Computed values

crystal  space group  system  method  remark  result
TaC  Fm-3m  Mg migration by the interstitial mechanism  DFT-r2SCAN  not checked against measurements  migration barrier in all three dimensions 1.68 eV; solution energy at the highest saddle point, relative to bulk Mg 11.41 eV
diffusion of the interstitial B in bulk θ-CuAl2  -  -  DFT-r2SCAN  this method missed its lab check  migration energy barrier 0.28 eV
diffusion of the Ni vacancy along the coincidence interface of Pnma NiSi(010) with Ta-terminated WC-type TaN(0001)  -  5:19 heterointerface supercell, azimuthal angle 7.4°, misfit strain of 3.5% and -3% accommodated in TaN  RPBE  the same calculation in r2SCAN missed its lab check; an idealized interface  migration energy along [100] 1.38 eV; migration energy along [00-1] 1.38 eV; lowest-direction migration energy relative to bulk -0.44 eV; migration barrier in the easiest direction minus the bulk's, plus the segregation energy -1.39 eV
zinc-blende ZnS  -  platinum interstitial migration, path: the lowest for long-range travel, charge 0  DFT-r2SCAN  not checked against measurements  E_m 1.07 eV; migration volume (positive if pressure raises the barrier) -3.6 Å³; minimum ∂E_m/∂ε_biax over orientations, (001) plane, tensile strain positive -5 meV/%; rate of change of the diffusion barrier with equibiaxial tensile strain in the (001) plane, highest value over orientations 24 meV/%; min. dE_m/dε over orientations (uniaxial stress ∥ [110], tensile ε > 0) -49 meV/%; highest change in migration barrier per unit tensile strain over all orientations, uniaxial stress along [110] 44 meV/%